SrPdIn (#62), DFT-r2SCAN optimised structure, b0 < a0 < c0 by PBEsol -> areal ballistic conductance for transport normal to the (001) plane 0.290 ×10¹⁵ S/m², areal ballistic conductance for transport normal to the (100) plane 0.325 ×10¹⁵ S/m², areal ballistic conductance for transport normal to the (010) plane 0.505 ×10¹⁵ S/m², areal ballistic conductance for transport normal to the (110) plane 0.497 ×10¹⁵ S/m², areal ballistic conductance for transport normal to the (101) plane 0.316 ×10¹⁵ S/m², areal ballistic conductance for transport normal to the (011) plane 0.474 ×10¹⁵ S/m²
aqueous half-reaction [Pd(OH)3(H2O)3]⁺ + 2 H⁺ + 2 e⁻ ⇌ [Pd(OH)(H2O)3]⁺ + 2 H2O by ωB97M-V/SMD//B3LYP-D4 with 12 explicit outer waters (remark: the method's mean absolute error on like measurements is 0.19 V) -> standard reduction potential vs. SHE 1.62 V
non-crystalline InGaZnO4, O atom (neighbours Ga at 1.84 Å (which has 4 O), Ga at 1.85 Å (3 O), Zn at 1.93 Å (4 O); 3.35 Å from the defect) at an O vacancy holding one H (charge 0; as H on metal; the missing O was bonded to 2 Ga and 1 Zn; nearest metals Zn at 1.8 Å, Ga at 1.9 Å, Ga at 1.9 Å, Zn at 3.2 Å and In at 3.3 Å) by HSE06 on r²SCAN geometries (remark: not checked against measurements; a learned potential made the glass; it may ionize in a larger cell; this form is never the stable one in HSE06) -> Fermi contact coupling A_iso of ¹⁷O -67.2 MHz, ¹⁷O HFC tensor principal value of least magnitude -53.7 MHz, ¹⁷O hyperfine coupling Ayy (intermediate-magnitude principal value) -54.1 MHz, ¹⁷O hyperfine tensor eigenvalue of greatest magnitude -93.7 MHz
Ru4 on S-deficient monolayer MoS2 (freestanding, one S vacancy per 16 top S sites), most favorable stacked or standing-up configuration by r²SCAN+rVV10 -> smallest Ru-Ru separation within the cluster 2.33 Å, minimum distance to surface S atoms 2.30 Å, Q_Bader of the cluster 0.46 e, Hirshfeld net spin population N↑ − N↓ of the cluster 3.7 Bohr magnetons, cluster–substrate binding energy excluding the relaxation of the detached cluster (positive = bound) 7.61 eV
model native oxide of Mo: a-MoO3, 4.1 OH nm⁻², reaction Hf(NMe2)4 → Hf(NMe2)3* + NMe2* (Hf(NMe2)4 = tetrakis(dimethylamido)hafnium), 1.46 nm² of surface per supercell by r²SCAN+rVV10 (remark: this method missed its lab check on barriers; an electron probably moves on adsorption; from a constrained structure, not a true saddle; one patch of a glass that a learned potential made) -> activation barrier from the adsorbed state 0.94 eV
(C2H5)C5H5(a) → (C2H5)C5H4(a) + H(a) on nickel (111), EtCpH: 1-ethylcyclopentadiene by rev-vdW-DF2 (remark: this method missed its lab check) -> activation energy (Ea) relative to the adsorbed reactant state 0.27 eV, energy of the activated complex relative to the reactant in the gas phase -1.52 eV
gas-phase reaction MoOCl4 + SiCl(OSiH3)3 → Mo(OSi(OSiH3)3)Cl5, second reactant: a molecular model of a chloride; surface modeled: silica by ωB97M-V//ωB97X-D3(BJ) (remark: not checked against measurements) -> reaction enthalpy ΔHr (298 K) 39.1 kJ/mol, reaction Gibbs free energy (T = 100 °C, p = 1 bar) 117.3 kJ/mol, reaction Gibbs free energy (T = 200 °C, p = 1 bar) 138.4 kJ/mol, reaction Gibbs free energy (T = 300 °C, p = 1 bar) 159.2 kJ/mol, reaction Gibbs free energy (T = 400 °C, p = 1 bar) 179.8 kJ/mol
atomic Cu adsorbed on Al-terminated θ-CuAl2(001) precovered with 2.7 Al per nm², slab area 1.46 × 10⁻¹⁴ cm² per cell by RPBE//rev-vdW-DF2 (remark: the same calculation in rev-vdW-DF2 missed its lab check on clean surfaces; the surface itself rearranges) -> E_ads − E_ads(clean surface), positive if weaker -0.64 eV
gas-phase reaction RuS2⁻ → RuS + S⁻ by ωB97M-V//ωB97X-D3(BJ) (remark: not checked against measurements; unsure, as CCSD(T) disagrees; a ground state's spin is unsure) -> E_diss at 0 K 3.97 eV
one Sb atom on a free-standing 1H-WS2 monolayer with a top-bottom S vacancy pair at the closest possible separation by r²SCAN+rVV10 (remark: this method missed its lab check; a lower state that displaces an atom of the sheet isn't counted) -> binding strength at the deepest site, measured from the isolated atom (positive if bound) 2.65 eV, energy relative to bulk Sb at its deepest site 0.14 eV, ΔE at the most stable site, relative to an adatom on the defect-free sheet -2.42 eV
2H-WS2:N (P63/mmc, [N] = 5.7×10²⁰ cm⁻³, 1.56% of S sites), bulk layered crystal, periodic array of neutral dopants, at the undoped r2SCAN+rVV10 lattice, site symmetry 3m by r²SCAN+rVV10 (remark: not checked against measurements) -> mean NN distance dNN of N 2.020 Å, N off-center displacement 0.56 Å, average distance from the original host atom to its nearest neighbors before substitution 2.409 Å
gaseous Cu(OiPr)⁺, doublet, cation of: isopropoxocopper by ωB97X-D3(BJ) -> Cu–O interatomic distance 1.883 Å
hydroxylated m-HfO2(-111) slab with 2.3 singly coordinated and 2.3 bridge-bonded OH groups per nm² of surface, N atom (in C2H7HfNO; bonded to 2 C and Hf, and to Hf of the surface) of the adsorbed product of the step (O)2Hf(NMe2)2* + H2O → (O)2Hf(NMe2)(OH)* + HNMe2 (earlier: Hf(NMe2)4 binds at O-H and loses NMe2 as HNMe2, then the grafted group loses NMe2 as HNMe2 to another O-H), coverage = 0.76/nm2 by PBEsol ΔSCF on r²SCAN+rVV10 geometries (remark: not checked against measurements; the product may have lower forms) -> N 1s CLS vs. the N site with one Hf and 2 C as bonded neighbours in gas-phase TDMAHf 0.27 eV
CsCl-type SrCd, structure optimized with r2SCAN by r²SCAN + spin-orbit coupling + Boltzmann transport with a constant relaxation time (remark: the same calculation in r2SCAN missed its lab check on Hall coefficients for a constant mean free path) -> ordinary Hall coefficient for ωcτ ≪ 1 at 295 K (RH < 0 for electrons) 0.346 ×10⁻¹⁰ m³/C
one Zr atom on free-standing monolayer h-BN with a six-atom hole (one ring) whose 6 rim atoms each carry one H by HSE06+rVV10 on r²SCAN+rVV10 geometries (remark: the same calculation in r2SCAN+rVV10 missed its lab check) -> binding strength at the deepest site, measured from the isolated atom (positive if bound) 1.29 eV, penetration transition-state energy vs. free atom -0.99 eV, ΔE at the most stable site, relative to an adatom on the defect-free sheet -0.18 eV, transition-state energy for passing through the sheet, relative to an adatom on the pristine sheet 0.12 eV
surface reaction Al(N(CH3)2)2F(ads) → Al(N(CH3)2)2(ads) + F(ads) on aluminum-terminated γ-TiAl(110) by harmonic transition-state theory on RPBE//rev-vdW-DF2 -> log10 k_fwd (s⁻¹) at 200 °C 7.2, log10 k_fwd (s⁻¹) at 300 °C 8.2, log10 k_fwd (s⁻¹) at 400 °C 9.0, base-10 logarithm of the per-site reverse rate constant in s⁻¹ at 300 °C and unit coverages 11.2, base-10 logarithm of the reactive sticking coefficient at 300 °C 0.0
wurtzite Ga0.75Sc0.25N with 50% Al on the cation sublattice, no applied stress, one SQS realization with cell contents Al24Sc12Ga12N48, uniformly poled (one domain) by LDA (remark: the same calculation in r2SCAN+rVV10 missed its lab check) -> piezoelectric modulus d33 14.7 pm/V, piezoelectric modulus d31 -5.6 pm/V, piezoelectric modulus d15 -3.3 pm/V, d33,f (clamped film, along c) 8.78 pm/V
NbAs (niobium arsenide) (#109), substrate-free layer, 1.13 nm thick, parallel to the (112) plane, [1-10] transport at 300 K, 10 atomic planes, top and bottom surfaces differ, upper one terminated by Nb by PBEsol on rescaled r²SCAN geometries (remark: not checked against measurements; functionals differ widely on its moments) -> ballistic conductance per unit width at E − EF = -0.2 eV 2.96 G₀/nm, ballistic conductance per unit width at E − EF = -0.1 eV 3.92 G₀/nm, ballistic conductance per unit width at E − EF = +0.1 eV 3.02 G₀/nm, ballistic conductance per unit width at E − EF = +0.2 eV 2.88 G₀/nm
Rh(EtCp) adsorbed on Rh(111) precovered with 3.0 I per nm², 1.01 nm² cell by rev-vdW-DF2 -> minimum Rh-Rh bond length between adsorbate and surface 2.47 Å, longest intra-adsorbate C-C bond length 1.52 Å, longest rhodium-carbon bond length in the adsorbate 2.22 Å
Si(001)-(2×1):Cl, neutral Te atom on Si's site, slab model with a 2.36 nm² lateral cell by rev-vdW-DF2//r²SCAN+rVV10 (remark: r2SCAN+rVV10 missed its lab check; includes a rearrangement of the surface) -> ΔE_seg (L9 → L1, surface layer), <0 favourable -1.27 eV, energy of the atom in the third layer under a dimer row relative to the ninth layer -0.23 eV
gas-phase dissociative ionization e⁻ + GaMe(OMe) → Ga(OMe)⁺ + CH3 + 2 e⁻ by r²SCAN-D4//ωB97X-D3(BJ) (remark: not checked against measurements) -> thermochemical threshold at 0 K 9.86 eV
bare Au(111), ordered monolayer of the carboxylic acid C9H18O2 (R-COOH → RCOO* + ½ H2, R = octyl), 5.49 molecules per nm², 2 per cell by rev-vdW-DF2 (remark: this kind of calculation missed its lab check; without the herringbone reconstruction) -> monolayer height, measured from the uncoated surface's highest atom to the molecules' highest atom with H omitted 11.6 Å
h-BN (P63/mmc), Hf on B's site by DD-RSH-CAM -> distance between Hf and its nearest neighbor N in the -2 charge state 2.01 Å, off-centre displacement of the Hf atom at charge -2 1.10 Å
Ru (ruthenium metal) (#194), substrate-free layer, 0.94 nm thick, parallel to the (10-10) plane, 8 atomic layers thick, both Ru surface layers 0.78 Å above the subsurface layer as cut, current in the [1-210] direction at 300 K by PBEsol + non-self-consistent spin-orbit coupling on rescaled r²SCAN geometries (remark: not checked against measurements; functionals differ widely on its moments) -> Sharvin conductance per unit width 16.0 G₀/nm, ballistic conductance per unit area 1.33 ×10¹⁵ S/m², ballistic G/A as a fraction of the bulk value 0.912, σ/σ_bulk in the constant relaxation time approximation with τ = τ_bulk 0.600